## adsorbed SiCl2I2 on Si–Ti-terminated C54-TiSi2(131) (lattice constants ordered a < b < c)
detailed balance with unit sticking on RPBE//rev-vdW-DF2 results
remark: the same calculation in rev-vdW-DF2 missed its lab check on binding energies; an adsorbate has partly split; some starts fell apart, so it may be short-lived
base-10 logarithm of the desorption rate constant in s⁻¹ at 200 °C: 6.8
base-10 logarithm of the desorption rate constant in s⁻¹ at 300 °C: 8.5
base-10 logarithm of the desorption rate constant in s⁻¹ at 400 °C: 9.7

## AlHI2 on Al-terminated gamma-TiAl(110)
detailed balance with unit sticking on optB88-vdW//rev-vdW-DF2 results
remark: the same calculation in rev-vdW-DF2 missed its lab check on binding energies
base-10 logarithm of the desorption rate constant in s⁻¹ at 200 °C: -5.6
base-10 logarithm of the desorption rate constant in s⁻¹ at 300 °C: -1.6
base-10 logarithm of the desorption rate constant in s⁻¹ at 400 °C: 1.2

## SiBr3I on Si-terminated TaSi2(10-12)
detailed balance with unit sticking on optB88-vdW//rev-vdW-DF2 results
remark: the same calculation in rev-vdW-DF2 missed its lab check on binding energies
base-10 logarithm of the desorption rate constant in s⁻¹ at 200 °C: 10.9
base-10 logarithm of the desorption rate constant in s⁻¹ at 300 °C: 11.9
base-10 logarithm of the desorption rate constant in s⁻¹ at 400 °C: 12.6

## MoI4(ads) on Mo(321)
detailed balance with unit sticking on RPBE//rev-vdW-DF2 results
remark: the same calculation in rev-vdW-DF2 missed its lab check on binding energies; some starts fell apart, so it may be short-lived
base-10 logarithm of the desorption rate constant in s⁻¹ at 200 °C: -29.1
base-10 logarithm of the desorption rate constant in s⁻¹ at 300 °C: -20.8
base-10 logarithm of the desorption rate constant in s⁻¹ at 400 °C: -15.1

## Al(CH3)3 on Al-terminated Al3Ti(110)
detailed balance with unit sticking on r²SCAN+rVV10//rev-vdW-DF2 results
remark: the same calculation in rev-vdW-DF2 missed its lab check on binding energies; some starts fell apart, so it may be short-lived
base-10 logarithm of the desorption rate constant in s⁻¹ at 200 °C: 6.9
base-10 logarithm of the desorption rate constant in s⁻¹ at 300 °C: 8.8
base-10 logarithm of the desorption rate constant in s⁻¹ at 400 °C: 10.1

## HCN adsorbed on Si-terminated Mo3Si(110)
detailed balance with unit sticking on optB88-vdW//rev-vdW-DF2 results
remark: the same calculation in rev-vdW-DF2 missed its lab check on binding energies
base-10 logarithm of the desorption rate constant in s⁻¹ at 200 °C: 2.5
base-10 logarithm of the desorption rate constant in s⁻¹ at 300 °C: 5.1
base-10 logarithm of the desorption rate constant in s⁻¹ at 400 °C: 6.9

## SiF4 on Si/Ti-terminated Ti5Si3(0001)
detailed balance with unit sticking on rev-vdW-DF2 results
remark: this method missed its lab check on binding energies; the program warned about an electronic state
base-10 logarithm of the desorption rate constant in s⁻¹ at 200 °C: 1.2
base-10 logarithm of the desorption rate constant in s⁻¹ at 300 °C: 3.8
base-10 logarithm of the desorption rate constant in s⁻¹ at 400 °C: 5.6

## SiH3CH2CHCH2 on Ni/Si-terminated NiSi(111)
detailed balance with unit sticking on RPBE//rev-vdW-DF2 results
remark: the same calculation in rev-vdW-DF2 missed its lab check on binding energies; some starts fell apart, so it may be short-lived
base-10 logarithm of the desorption rate constant in s⁻¹ at 200 °C: 11.3
base-10 logarithm of the desorption rate constant in s⁻¹ at 300 °C: 12.6
base-10 logarithm of the desorption rate constant in s⁻¹ at 400 °C: 13.4

## CO(ads) on Ru(0001)
detailed balance with unit sticking on rev-vdW-DF2 results
remark: this method missed its lab check on binding energies
base-10 logarithm of the desorption rate constant in s⁻¹ at 200 °C: -5.3
base-10 logarithm of the desorption rate constant in s⁻¹ at 300 °C: -1.7
base-10 logarithm of the desorption rate constant in s⁻¹ at 400 °C: 0.8

## Al(Me-amd)(CH3)2/IrAl(110) (Al/Ir termination), Me-amd: N,N'-dimethylacetamidinate
detailed balance with unit sticking on rev-vdW-DF2 results
remark: this method missed its lab check on binding energies
base-10 logarithm of the desorption rate constant in s⁻¹ at 200 °C: 1.3
base-10 logarithm of the desorption rate constant in s⁻¹ at 300 °C: 4.8
base-10 logarithm of the desorption rate constant in s⁻¹ at 400 °C: 7.2

## cyclo[C(CH3)CH2CH2CH2CH] adsorbed on Ir(111)
detailed balance with unit sticking on rev-vdW-DF2 results
remark: this method missed its lab check on binding energies
base-10 logarithm of the desorption rate constant in s⁻¹ at 200 °C: 3.5
base-10 logarithm of the desorption rate constant in s⁻¹ at 300 °C: 6.2
base-10 logarithm of the desorption rate constant in s⁻¹ at 400 °C: 8.0

## SiH3Cl on Si-terminated Mo5Si3(110)
detailed balance with unit sticking on optB88-vdW//rev-vdW-DF2 results
remark: the same calculation in rev-vdW-DF2 missed its lab check on binding energies
base-10 logarithm of the desorption rate constant in s⁻¹ at 200 °C: 4.1
base-10 logarithm of the desorption rate constant in s⁻¹ at 300 °C: 6.2
base-10 logarithm of the desorption rate constant in s⁻¹ at 400 °C: 7.6

## Hf(CH3)2Cp2 adsorbed on Hf/N-terminated HfN(100)
detailed balance with unit sticking on r²SCAN+rVV10//rev-vdW-DF2 results
remark: the same calculation in rev-vdW-DF2 missed its lab check on binding energies; the program warned about an electronic state
base-10 logarithm of the desorption rate constant in s⁻¹ at 200 °C: 3.9
base-10 logarithm of the desorption rate constant in s⁻¹ at 300 °C: 6.2
base-10 logarithm of the desorption rate constant in s⁻¹ at 400 °C: 7.8

## WCl6 adsorbed on W(110)
detailed balance with unit sticking on RPBE//rev-vdW-DF2 results
remark: the same calculation in rev-vdW-DF2 missed its lab check on binding energies; some starts fell apart, so it may be short-lived
base-10 logarithm of the desorption rate constant in s⁻¹ at 200 °C: -1.0
base-10 logarithm of the desorption rate constant in s⁻¹ at 300 °C: 1.9
base-10 logarithm of the desorption rate constant in s⁻¹ at 400 °C: 3.8

## AlCp adsorbed on Al-terminated θ-CuAl2(001)
detailed balance with unit sticking on optB88-vdW//rev-vdW-DF2 results
remark: the same calculation in rev-vdW-DF2 missed its lab check on binding energies
base-10 logarithm of the desorption rate constant in s⁻¹ at 200 °C: 3.0
base-10 logarithm of the desorption rate constant in s⁻¹ at 300 °C: 5.2
base-10 logarithm of the desorption rate constant in s⁻¹ at 400 °C: 6.7

## SiFI3 adsorbed on Si-terminated NiSi2(111)
detailed balance with unit sticking on optB88-vdW//rev-vdW-DF2 results
remark: the same calculation in rev-vdW-DF2 missed its lab check on binding energies
base-10 logarithm of the desorption rate constant in s⁻¹ at 200 °C: 9.4
base-10 logarithm of the desorption rate constant in s⁻¹ at 300 °C: 10.7
base-10 logarithm of the desorption rate constant in s⁻¹ at 400 °C: 11.6

## CH3CH(CH3)CH3 adsorbed on Al-terminated RuAl(100)
detailed balance with unit sticking on r²SCAN+rVV10//rev-vdW-DF2 results
remark: the same calculation in rev-vdW-DF2 missed its lab check on binding energies
base-10 logarithm of the desorption rate constant in s⁻¹ at 200 °C: 11.5
base-10 logarithm of the desorption rate constant in s⁻¹ at 300 °C: 12.0
base-10 logarithm of the desorption rate constant in s⁻¹ at 400 °C: 12.4

## HN(CH3)2 adsorbed on Si-terminated MnP-type RhSi(011) (axes b < a < c)
detailed balance with unit sticking on optB88-vdW//rev-vdW-DF2 results
remark: the same calculation in rev-vdW-DF2 missed its lab check on binding energies
base-10 logarithm of the desorption rate constant in s⁻¹ at 200 °C: 0.8
base-10 logarithm of the desorption rate constant in s⁻¹ at 300 °C: 3.5
base-10 logarithm of the desorption rate constant in s⁻¹ at 400 °C: 5.4

## Hacac adsorbed on Si-terminated PtSi(011) (axes b < a < c), Hacac: acetylacetone (enol)
detailed balance with unit sticking on r²SCAN+rVV10//rev-vdW-DF2 results
remark: the same calculation in rev-vdW-DF2 missed its lab check on binding energies
base-10 logarithm of the desorption rate constant in s⁻¹ at 200 °C: -6.1
base-10 logarithm of the desorption rate constant in s⁻¹ at 300 °C: -1.8
base-10 logarithm of the desorption rate constant in s⁻¹ at 400 °C: 1.2

## Al(C2H5)Cl2 on Al/Ni-terminated NiAl(110)
detailed balance with unit sticking on rev-vdW-DF2 results
remark: this method missed its lab check on binding energies
base-10 logarithm of the desorption rate constant in s⁻¹ at 200 °C: 0.6
base-10 logarithm of the desorption rate constant in s⁻¹ at 300 °C: 3.5
base-10 logarithm of the desorption rate constant in s⁻¹ at 400 °C: 5.5

## C2H4(ads) on Rh(211)
detailed balance with unit sticking on r²SCAN+rVV10//rev-vdW-DF2 results
remark: the same calculation in rev-vdW-DF2 missed its lab check on binding energies; the slab's lower magnetic state isn't used
base-10 logarithm of the desorption rate constant in s⁻¹ at 200 °C: -3.2
base-10 logarithm of the desorption rate constant in s⁻¹ at 300 °C: 0.2
base-10 logarithm of the desorption rate constant in s⁻¹ at 400 °C: 2.5

## CH3OH adsorbed on Si-terminated IrSi(011) (axes b < a < c)
detailed balance with unit sticking on RPBE//rev-vdW-DF2 results
remark: the same calculation in rev-vdW-DF2 missed its lab check on binding energies
base-10 logarithm of the desorption rate constant in s⁻¹ at 200 °C: 13.0
base-10 logarithm of the desorption rate constant in s⁻¹ at 300 °C: 13.5
base-10 logarithm of the desorption rate constant in s⁻¹ at 400 °C: 13.9

## RhCl3 on Al/Rh-terminated RhAl(110)
detailed balance with unit sticking on rev-vdW-DF2 results
remark: this method missed its lab check on binding energies; some starts fell apart, so it may be short-lived
base-10 logarithm of the desorption rate constant in s⁻¹ at 200 °C: -30.7
base-10 logarithm of the desorption rate constant in s⁻¹ at 300 °C: -22.3
base-10 logarithm of the desorption rate constant in s⁻¹ at 400 °C: -16.4

## Sc(Me-amd)Cp2 adsorbed on Al/Sc-terminated Al3Sc(111), Me-amd: N,N'-dimethylacetamidinate
detailed balance with unit sticking on optB88-vdW//rev-vdW-DF2 results
remark: the same calculation in rev-vdW-DF2 missed its lab check on binding energies
base-10 logarithm of the desorption rate constant in s⁻¹ at 200 °C: 6.1
base-10 logarithm of the desorption rate constant in s⁻¹ at 300 °C: 8.3
base-10 logarithm of the desorption rate constant in s⁻¹ at 400 °C: 9.9

## CH3NCHC(CH2)OH adsorbed on Ni-terminated δ-Ni2Si(100) (axes b < a < c)
detailed balance with unit sticking on optB88-vdW//rev-vdW-DF2 results
remark: the same calculation in rev-vdW-DF2 missed its lab check on binding energies
base-10 logarithm of the desorption rate constant in s⁻¹ at 200 °C: -2.8
base-10 logarithm of the desorption rate constant in s⁻¹ at 300 °C: 0.8
base-10 logarithm of the desorption rate constant in s⁻¹ at 400 °C: 3.4

## Mo(N(CH3)2)4 adsorbed on Si-terminated hexagonal MoSi2(10-11)
detailed balance with unit sticking on optB88-vdW//rev-vdW-DF2 results
remark: the same calculation in rev-vdW-DF2 missed its lab check on binding energies
base-10 logarithm of the desorption rate constant in s⁻¹ at 200 °C: -1.6
base-10 logarithm of the desorption rate constant in s⁻¹ at 300 °C: 2.7
base-10 logarithm of the desorption rate constant in s⁻¹ at 400 °C: 5.7

## CH3CHNCH3 on the Ru/Si-terminated CsCl-type RuSi(110) surface
detailed balance with unit sticking on rev-vdW-DF2 results
remark: this method missed its lab check on binding energies
base-10 logarithm of the desorption rate constant in s⁻¹ at 200 °C: 5.9
base-10 logarithm of the desorption rate constant in s⁻¹ at 300 °C: 7.7
base-10 logarithm of the desorption rate constant in s⁻¹ at 400 °C: 9.0

## CH3I on Si-terminated TiSi(210) (b < c < a setting)
detailed balance with unit sticking on r²SCAN+rVV10//rev-vdW-DF2 results
remark: the same calculation in rev-vdW-DF2 missed its lab check on binding energies
base-10 logarithm of the desorption rate constant in s⁻¹ at 200 °C: 5.7
base-10 logarithm of the desorption rate constant in s⁻¹ at 300 °C: 7.2
base-10 logarithm of the desorption rate constant in s⁻¹ at 400 °C: 8.3

## NbBr3 on Si-terminated NbSi2(10-12)
detailed balance with unit sticking on r²SCAN+rVV10//rev-vdW-DF2 results
remark: the same calculation in rev-vdW-DF2 missed its lab check on binding energies; the surface itself rearranges
base-10 logarithm of the desorption rate constant in s⁻¹ at 200 °C: -29.5
base-10 logarithm of the desorption rate constant in s⁻¹ at 300 °C: -21.1
base-10 logarithm of the desorption rate constant in s⁻¹ at 400 °C: -15.2

## AlH2I adsorbed on Al-terminated Al3Ta(110)
detailed balance with unit sticking on optB88-vdW//rev-vdW-DF2 results
remark: the same calculation in rev-vdW-DF2 missed its lab check on binding energies
base-10 logarithm of the desorption rate constant in s⁻¹ at 200 °C: -5.3
base-10 logarithm of the desorption rate constant in s⁻¹ at 300 °C: -1.4
base-10 logarithm of the desorption rate constant in s⁻¹ at 400 °C: 1.4

## HCN on Si-terminated HfSi(210) (b < c < a setting)
detailed balance with unit sticking on rev-vdW-DF2 results
remark: this method missed its lab check on binding energies
base-10 logarithm of the desorption rate constant in s⁻¹ at 200 °C: -1.5
base-10 logarithm of the desorption rate constant in s⁻¹ at 300 °C: 1.7
base-10 logarithm of the desorption rate constant in s⁻¹ at 400 °C: 4.0

## SiBr2 adsorbed on Si-terminated ZrSi2(021) (axes c < a < b)
detailed balance with unit sticking on rev-vdW-DF2 results
remark: this method missed its lab check on binding energies; some starts fell apart, so it may be short-lived
base-10 logarithm of the desorption rate constant in s⁻¹ at 200 °C: -7.5
base-10 logarithm of the desorption rate constant in s⁻¹ at 300 °C: -3.2
base-10 logarithm of the desorption rate constant in s⁻¹ at 400 °C: -0.3